First-principles data

ordered MoS0.25Se1.75 (Cm), at 2 GPa by GFN1-xTB (tight binding) → atomic volume 19.2 Å³/atom
ordered Ga0.5Al0.5P (P3m1), +2.4% (11-20) biaxial strain by SevenNet-l3i5 (machine-learned potential) → atomic volume 21.5 Å³/atom
ordered Co2Hf0.5Zr0.5Si2 (Cmmm), +1.5% (001) biaxial strain by DFT-PBE (remark: doubtful: the k-mesh, or the interpolation on it, may be too coarse) → D(E) averaged from about 0.2 eV below to about 0.2 eV above E_F 0.501 states/eV per atom
CsB2C6 (Amm2) by DFT (LDA) (remark: doubtful: the k-mesh, or the interpolation on it, may be too coarse) → D(E) averaged from about 0.2 eV below to about 0.2 eV above E_F 0.233 states/eV per atom
ZnFe2Se4 (Fd-3m) by PET-OMat-S (machine-learned potential) (remark: not the ground state; without LO-TO splitting) → highest phonon wavenumber at q = 0 (without LO–TO splitting) 266 1/cm
BaSnN2C2S2Cl2 (Pm), +1.6% (001) biaxial strain by DFT-PBEsol → longest Sn bond length in the first coordination shell 2.976 Å, lattice strain perpendicular to the (001) planes -2.217 %
TiVCSi (R3m) by AM05 → D(E) averaged from about 0.2 eV below to about 0.2 eV above E_F 0.810 states/eV per atom, mean magnitude of the group velocity on the Fermi surface 2.773 10⁵ m/s
SnGe6SeTe6 (Cm) by DFT-PBE → CBM effective mass 0.30 m_e
filled skutterudite CeFe4P12 by PET-OMat-S (machine-learned potential) → atomic volume 13.9 Å³/atom
rock-salt potassium bromide by DFT-PBEsol → unit-cell edge length a 6.528 Å, crystal density 2.842 g/cc, mean nearest-neighbour distance 3.264 Å, minimum K–neighbor distance d_min 3.264 Å; vs measured: a = 6.58 Å (rock-salt, powder X-ray diffraction), density = 2.75 g/cm³ (rocksalt)
W4AlS8 (F-43m) by WC → D(E) averaged from about 0.4 eV below to about 0.4 eV above E_F 0.505 states/eV per atom
LaScS3 (Pnma), -2.25% (010) biaxial strain by DFT-PBE → CBM effective mass 0.51 m_e
potassium niobium oxide (C2/m) by r2SCAN+D3(BJ)-ATM → structural energy difference relative to the R3m form 119.3 meV per atom
ZnSn5O6 (Cm), at 10 GPa by DFT (LDA) → atomic volume 14.0 Å³/atom
ordered Mg0.5Zn0.5O (R-3m) by LDA+U → hole effective mass (harmonic mean over directions) 1.197 m_e
CdNiO2 (R-3m) by DFT-r2SCAN → largest local magnetic moment (spin contribution) 1.641 μ_B
lithium fluoride (Fm-3m), at 7.5 GPa by DFT-r2SCAN → computed electronic band gap 11.46 eV; vs measured: LiF (Fm-3m) at ambient pressure: band gap = 14.2 eV (single crystal, direct)
PdPtAsI (P3m1) by SevenNet-0 (machine-learned potential) → atomic volume 21.4 Å³/atom
Ga4As3Bi (Pmm2), -1.5% biaxial strain in the (001) plane by DFT-r2SCAN → computed electronic band gap 0.00 eV
Ge2ZrSnO6 (R3m), +2% (10-10) biaxial strain by MACE-MPA-0 (machine-learned potential) → E_strain 4.880 meV per atom, mean in-plane normal stress in the tension-positive convention 2.596 GPa
ordered Sc0.25Ga0.25Al0.5N (P-42m) by DFT-PBEsol (remark: without LO-TO splitting) → highest phonon wavenumber at q = 0 (without LO–TO splitting) 699 1/cm
MnNiTi2O6 (R3) by PBEsol+U → computed electronic band gap 1.86 eV
BaSrRhO4 (I4mm) by DFT-PBE → crystal density 6.233 g/cc, mean nearest-neighbour distance 2.190 Å, unit-cell edge length a 3.986 Å, unit-cell parameter c 13.14 Å, avg. NN distance at the Rh site (6 neighbors) 2.024 Å
CoNiGeSi (P21), +1% (001) biaxial strain by DFT-PBEsol → longest Co bond length in the first coordination shell 2.827 Å, lattice strain perpendicular to the (001) planes -0.995 %